| crystal | space group | system | method | remark | surface energy per unit area [J/m²] | expt. |
|---|---|---|---|---|---|---|
| L12 Ag₃Mg (1 1 1) surface | - | d_slab = 7.2 Å | PBE+D3(BJ) | doubtful: it includes the strain energy of another functional's geometry | 1.3 | - |
| RbC8 | P6/mmm | (10-10) surface, 12.8 Å film | PET-OMat-S (machine-learned potential) | - | 2.5 | - |
| hexagonal hafnium diboride (112̄0) surface | - | d_slab = 10.9 Å | DFT-r2SCAN | - | 3.8 | - |
| chalcopyrite cadmium silicon arsenide (1 1 0) surface | - | d_slab = 6.3 Å | DFT-PBE | - | 0.5 | - |
| In₃P₂Sb (112̄0) surface | P3m1, #156 | d_slab = 6.5 Å | DFT-PBEsol | - | 0.6 | - |
| hafnium platinum germanide HfPtGe₂ | Pmn2₁, #31 | (1 0 0) slab, d_slab = 3.9 Å | PET-OMAD-S (machine-learned potential) | - | 1.3 | - |
| intermetallic NiFe (112̄0) surface | P6̄m2, #187 | d_slab = 4.9 Å | optB88-vdW | doubtful: it includes the strain energy of another functional's geometry | 2.7 | - |
| indium (In) | P6₃/mmc, #194 | (0001) slab, d_slab = 13.8 Å | r2SCAN+rVV10 | - | 0.5 | In (I4/mmm): mean surface energy 0.63 J/m² (generally measured just below melting point) |
| strontium calcium cadmium antimonide SrCaCd₄Sb₄ | C2/m, #12 | (0 1 0) slab, d_slab = 7.0 Å | PET-MAD-S 1.6 (machine-learned potential) | - | 0.6 | - |
| trigonal lithium niobate (112̄0) surface | - | d_slab = 10.3 Å | MACE-MPA-0 (machine-learned potential) | - | 0.9 | - |
| intermetallic W₂Ag (0 0 1) surface | Fmmm, #69 | d_slab = 13.9 Å | r2SCAN+rVV10 | - | 4.4 | - |
| cadmium tin arsenide (CdSnAs₂) | R3̄m, #166 | (112̄0) slab, d_slab = 4.0 Å | optB88-vdW | doubtful: it includes the strain energy of another functional's geometry | 0.4 | - |
| CsCl-type AlRu (1 1 0) surface | - | d_slab = 6.3 Å | PET-OMat-S (machine-learned potential) | - | 2.1 | - |
| rutile-type palladium(II) fluoride (1 0 0) surface | P4₂/mnm, #136 | d_slab = 4.8 Å | vdW-DF-cx | doubtful: it includes the strain energy of another functional's geometry | 0.7 | - |
| WC-type molybdenum phosphide (112̄0) surface | - | d_slab = 11.2 Å | MACE-MPA-0 (machine-learned potential) | - | 2.2 | - |
| tetragonal tin monophosphide (1 0 0) surface | - | d_slab = 9.5 Å | RPBE | - | 0.5 | - |
| silver copper aluminum oxide AgCuAl₂O₄ | P6̄m2, #187 | (112̄0) slab, d_slab = 5.8 Å | SevenNet-l3i5 (machine-learned potential) | - | 1.0 | - |
| indium gallium aluminum nitride InGaAlN₃ | P2₁, #4 | (0 0 1) slab, d_slab = 14.7 Å | rVV10 | doubtful: it includes the strain energy of another functional's geometry | 2.2 | - |
| lithium aluminum gallium oxide Li₃Al₂GaO₆ | C2/m, #12 | (0 1 0) slab, d_slab = 8.5 Å | DFT-PBEsol | - | 2.1 | - |
| rock-salt lutetium monosulfide (0 0 1) surface | - | d_slab = 5.3 Å | SevenNet-l3i5 (machine-learned potential) | - | 0.5 | - |
| zinc-blende gallium bismuthide (1 1 0) surface | - | d_slab = 11.2 Å | DFT-PBEsol | - | 0.4 | - |
| ordered ZnS₀.₅Se₀.₅ (101̄0) surface | P6₃mc, #186 | d_slab = 16.8 Å | PET-OMat-S (machine-learned potential) | - | 0.4 | - |
| YSc3InN5 | I4mm | (110) surface, 4.6 Å film | DFT-PBEsol | - | 1.1 | - |
| potassium sodium lithium telluride KNaLi₂Te₂ | Pmma, #51 | (1 1 0) slab, d_slab = 4.6 Å | PBE+D3(BJ) | doubtful: it includes the strain energy of another functional's geometry | 0.4 | - |
| GeSiO4 | P21/c | (010) surface, 6.6 Å film | MACE-MPA-0 (machine-learned potential) | - | 1.0 | - |
| ordered Hf₀.₅Ti₀.₅O₂ (0 0 1) surface | C2/m, #12 | d_slab = 13.0 Å | PET-OMat-S (machine-learned potential) | - | 1.1 | - |
| Ti₂VCN₂ (112̄0) surface | P3m1, #156 | d_slab = 5.9 Å | DFT (LDA) | doubtful: it includes the strain energy of another functional's geometry | 3.4 | - |
| InGaAsSb (112̄0) surface | P3m1, #156 | d_slab = 8.6 Å | DFT-PBEsol | - | 0.3 | - |
| B27 titanium monosilicide (0 0 1) surface | - | d_slab = 7.4 Å | RPBE | doubtful: it includes the strain energy of another functional's geometry | 2.2 | - |
| Hf6C5 | C2/m | (110) surface, 14.0 Å film | PET-OMAD-S (machine-learned potential) | - | 2.6 | - |
| palladium nickel silicide PdNiSi₂ | Pmn2₁, #31 | (1 0 0) slab, d_slab = 6.8 Å | SevenNet-0 (machine-learned potential) | - | 1.0 | - |
| intermetallic MgAg₂La (1 1 0) surface | Fm3̄m, #225 | d_slab = 10.1 Å | PET-MAD-S 1.6 (machine-learned potential) | - | 0.8 | - |